Calculated properties

Calculations on Ga4Al2PSb5 (space group R3) with WC yield a calculated energy gap of 0.0 eV.